β-Si3N4(10-10) surface with 4.5 NH2 and 4.5 NH groups per nm², C atom (bonded to 3 H and Al; C-Al 1.96 Å) of intact adsorbed AlMe2Cl, surface concentration Γ = 0.76 nm⁻² by PBEsol ΔSCF on r2SCAN+rVV10 geometries (remark: not checked against measurements) -> C 1s CLS (reference: C bonded to 3 H and Al in AlMe2Cl gas) -2.23 eV
amorphous SiO2 bearing 4.1 OH groups per square nanometer, C atom (in a molecule with no bond to the surface; bonded to 3 H and N; one of 4 alike) of intact adsorbed Zr(NEtMe)4, surface concentration Γ = 0.69 nm⁻² by HSE06 ΔSCF on r2SCAN+rVV10 geometries (remark: not checked against measurements; one small patch, and a learned potential made the glass; the surface is metastable, as it has a lower form; at best metastable, as a reacted form is lower) -> C 1s BE shift relative to the average over 4 C atoms with 3 H and one N neighbor in free Zr(NEtMe)4 molecules 0.26 eV